DFT results

[DFT (PBEsol)] tantalum heminitride (Ta2N) (space group P-31m), ε_[0001] = +2.4%, uniaxial: average DOS within approximately ±0.2 eV of the Fermi level = 0.369 states/eV per atom
[DFT (PBEsol)] cubic perovskite CaNbO3 (space group Pm-3m), constrained to the SrNbO3 lattice: average DOS within approximately ±0.2 eV of the Fermi level = 0.249 states/eV per atom
[r2SCAN meta-GGA] titanium(II) sulfide (TiS) (space group P63/mmc), +2.25% biaxial strain parallel to (0001), zero out-of-plane strain: average DOS within approximately ±0.2 eV of the Fermi level = 0.743 states/eV per atom, Fermi-surface average of vF = 2.675 10⁵ m/s, strain energy = 13.60 meV/atom, avg. in-plane stress (+ = tension) = 5.999 GPa
[DFT (PBE)] BaTi3O6 (space group P4/mmm), at 12 GPa (remark: doubtful: the run may have ended in a false, metastable or unconverged electronic or spin state): average DOS within approximately ±0.2 eV of the Fermi level = 0.486 states/eV per atom, spin polarisation near the Fermi level = 70.10 %
[optB88-vdW] SnWS2Se2 (space group P3m1): average DOS within approximately ±0.2 eV of the Fermi level = 0.273 states/eV per atom, Voigt–Reuss–Hill shear modulus = 23.63 GPa, Hill-averaged Young's modulus = 59.28 GPa, single-crystal elastic constant C11 = 130.4 GPa, single-crystal elastic constant C12 = 32.97 GPa, single-crystal elastic constant C13 = 15.32 GPa
[r2SCAN meta-GGA] TaWMoN3 (space group R3), biaxially strained by +1.5% in the (0001) plane (remark: doubtful: the average over energy may be far from the value at the Fermi level itself, and can even change the other way): average DOS within approximately ±0.2 eV of the Fermi level = 0.490 states/eV per atom
[PBE+D3(BJ)] MgCuPBr (space group R3m): average DOS within approximately ±0.2 eV of the Fermi level = 0.292 states/eV per atom, Fermi-surface average of vF = 5.687 10⁵ m/s
[r²SCAN+rVV10] La2Ni2Ga3Al (space group Amm2), -1.5% biaxial strain in the (010) plane: average DOS within approximately ±0.2 eV of the Fermi level = 0.606 states/eV per atom, strain energy = 6.077 meV/atom, avg. in-plane stress (+ = tension) = -3.222 GPa
[BLYP] V2Ir3Cu3 (space group P-4m2), at 20 GPa: average DOS within approximately ±0.2 eV of the Fermi level = 0.944 states/eV per atom
[LAK] HfTiNb2N4 (space group P2/m), +1% [001] uniaxial strain, lateral dimensions fixed: average DOS within approximately ±0.2 eV of the Fermi level = 0.396 states/eV per atom, strain energy = 1.499 meV/atom, uniaxial stress (+ tensile, − compressive) = 4.635 GPa
[r2SCAN meta-GGA] Mo3Cr3Si2 (space group R32): average DOS within approximately ±0.2 eV of the Fermi level = 0.588 states/eV per atom
[optB88-vdW] HfTaC2 (space group R-3m): average DOS within approximately ±0.2 eV of the Fermi level = 0.278 states/eV per atom, Fermi-surface average of vF = 7.498 10⁵ m/s
[DFT-LDA] TaW2CN2 (space group P-6m2): average DOS within approximately ±0.2 eV of the Fermi level = 0.304 states/eV per atom
[r2SCAN meta-GGA] vanadium trioxide (V2O3) (space group R-3m): average DOS within approximately ±0.2 eV of the Fermi level = 0.391 states/eV per atom
[DFT (PBE)] K2OsCl5Br (space group I4mm), +3% biaxial strain parallel to (001), zero out-of-plane strain: average DOS within approximately ±0.2 eV of the Fermi level = 0.666 states/eV per atom, spin polarisation near the Fermi level = -99.99 %, maximum atom-resolved spin moment = 1.463 μ_B, strain energy = 3.411 meV/atom, avg. in-plane stress (+ = tension) = 0.675 GPa
[optB88-vdW] L12 Au3Ag: average DOS within approximately ±0.2 eV of the Fermi level = 0.279 states/eV per atom, Voigt–Reuss–Hill shear modulus = 22.40 GPa, Hill-averaged Young's modulus = 63.61 GPa, single-crystal elastic constant C11 = 149.5 GPa, single-crystal elastic constant C12 = 123.3 GPa, single-crystal elastic constant C44 = 32.13 GPa
[MS2] PtCoSi4 (space group R-3m): average DOS within approximately ±0.2 eV of the Fermi level = 0.188 states/eV per atom
[RPBE] Sn3Bi2 (space group P-3m1) (remark: doubtful): average DOS within approximately ±0.2 eV of the Fermi level = 0.448 states/eV per atom
[LAK] HgCuAl2O4 (space group P-6m2): average DOS within approximately ±0.2 eV of the Fermi level = 0.143 states/eV per atom, spin polarisation near the Fermi level = -53.84 %, maximum atom-resolved spin moment = 0.280 μ_B
[rSCAN] AgCu2Al (space group R3m): average DOS within approximately ±0.2 eV of the Fermi level = 0.260 states/eV per atom
[DFT (PBEsol)] ZrTi2N2O (space group I4mm), +1.5% biaxial strain parallel to (100), zero out-of-plane strain: average DOS within approximately ±0.2 eV of the Fermi level = 0.521 states/eV per atom, strain energy = 7.886 meV/atom, avg. in-plane stress (+ = tension) = 7.750 GPa
[SCAN] γ-nickel: average DOS within approximately ±0.2 eV of the Fermi level = 1.172 states/eV per atom, Fermi-surface average of vF = 3.654 10⁵ m/s, spin polarisation near the Fermi level = -76.32 %, maximum atom-resolved spin moment = 0.775 μ_B [observed: ordered moment 0.6 μB (fcc, for Ni, 0 K, neutron diffraction)]
[WC] rock-salt ScN (space group Fm-3m), +0.5% uniaxial strain along [001]: average DOS within approximately ±0.2 eV of the Fermi level = 0.026 states/eV per atom, strain energy = 0.316 meV/atom, uniaxial stress (+ tensile, − compressive) = 1.861 GPa
[DFT (PBE)] SrCu4CTe (space group R3m): average DOS within approximately ±0.2 eV of the Fermi level = 0.345 states/eV per atom